As26Ga27P [F-43m] / DFT-r2SCAN / heat of formation -0.5 eV per atom